Calculated properties

[r2SCAN+rVV10] zircon-type HfSiO4(101) with a cubic SrPd2(110) overlayer (remark: this method failed a lab check: work of separation): W_sep = 1.74 J m-2
[HSE06 with spin–orbit coupling] GaAs/GaP heterojunction, (001) orientation, at the in-plane lattice constant of AlAs0.8125P0.1875: barrier height for electrons going from GaAs to GaP = 0.0124 eV, barrier height for holes going from GaAs to GaP = 0.332 eV, calculated bandgap of GaAs = 1.32 eV, calculated bandgap of GaP = 1.67 eV
[r2SCAN+rVV10 with HSE06 band edges] P31c Si3N4(10-10) on R3c BiFeO3(11-20): barrier height for holes going from Si3N4 to BiFeO3 = 1.57 eV, barrier height for electrons going from BiFeO3 to Si3N4 = 4.34 eV
[r2SCAN+rVV10] antifluorite Mg2Si(110) with a rhombohedral RbTbS2(10-14) overlayer, coincidence cell 2: W_sep = 0.817 J m-2, minimum interfacial distance = 2.55 Å, interface dipole potential = -1.47 eV
[r2SCAN+rVV10] tetragonal BaTiO3(100) with a hexagonal Hf(0001) overlayer (remark: this method failed a lab check: work of separation): W_sep = 3.18 J m-2
[r2SCAN+rVV10] I4/mmm Ba2SnO4(001) on P63/mmc WSe2(0001): W_sep = 0.404 J m-2, minimum interfacial distance = 3.46 Å, interface dipole potential = -0.464 eV
[r2SCAN+rVV10] tetragonal YPO4(110) with a tetragonal RbN3(101) overlayer: W_sep = 0.763 J m-2, minimum interfacial distance = 2.36 Å, interface dipole potential = -1.75 eV
[r2SCAN with HSE06 band edges] GaAs(110) with a PtSi overlayer (remark: this method failed a lab check: a barrier's change between two contacts on one III–V crystal; this method failed a lab check: a barrier's change between two nitrides or other such compounds on Si or Ge): φBn = 0.652 eV, φBp = 0.574 eV
[r2SCAN+rVV10 with HSE06 band edges] MgBr2 on Bi2Te2S (remark: this method failed a lab check: barrier for holes): barrier height for holes going from Bi2Te2S to MgBr2 = 2.41 eV
[r2SCAN+rVV10 with HSE06 band edges] trigonal SrZn2P2(0001) covered by fcc Al(111), coincidence cell 4 (remark: this method failed a lab check: a barrier's change between two metals on one substrate): φBn = 0.605 eV, φBp = 0.841 eV
[r2SCAN+rVV10] Pt(111)/CaO(001) stack: film–substrate separation = 2.52 Å
[r2SCAN+rVV10] trigonal BeF2(10-11) with a CsCl-type PrCd(110) overlayer (remark: this method failed a lab check: work of separation): W_sep = 0.784 J m-2
[DFT (r2SCAN)] orthorhombic Zr3AlN (space group Cmcm): elastic shear modulus = 97 GPa, Young's modulus E = 239 GPa
[r2SCAN+rVV10] trigonal MgBe2N2(10-11) with a rock-salt MgO(100) overlayer: W_sep = 1.35 J m-2, minimum interfacial distance = 1.75 Å, interface dipole potential = -0.941 eV
[r2SCAN+rVV10] tetragonal AgTaF6(001) with a rock-salt KI(100) overlayer: W_sep = 0.509 J m-2, minimum interfacial distance = 2.63 Å, interface dipole potential = -0.384 eV
[r2SCAN+rVV10 with HSE06 band edges] rhombohedral MnTiO3(10-14)/cubic InP(110) heterointerface: barrier height for holes going from MnTiO3 to InP = -1.11 eV, barrier height for electrons going from InP to MnTiO3 = 0.860 eV